Formula & Space group & System & Theory & Result \\
\hline
monoclinic SeTe5Zn6 & Cm & - & LC-ωPBE & calculated largest eigenvalue gap in the neighborhood of the Fermi level 6.622 eV; calculated highest occupied to lowest unoccupied eigenvalue gap 6.622 eV \\
tetragonal dihafnium silicide (Hf2Si) & I4/mcm & Ni incorporated on the Hf sublattice, Ni doping level: 6.25% & DFT (r2SCAN) & N(E) within ~0.4 eV of EF 0.556 states/eV per atom \\
ZrTiSnS6 & - & neutral Sn vacancy in a sheet, 36-atom cell & DFT-LDA & electron affinity χ 6.0 eV \\
Y6CSe3S2 & C2/m & - & DFT (r2SCAN) & ΔEf -2.0 eV/atom \\